Simulation summary

Within revTPSS, Li$_2$ThGeSeS$_3$ (space group Pm, monoclinic) (remark: doubtful: it includes the strain energy of another functional's geometry) is found to have an excess enthalpy over a mechanical mixture of P2/m Li$_2$ThGeSe$_4$ and P2/m Li$_2$ThGeS$_4$ of 16.24 meV per atom.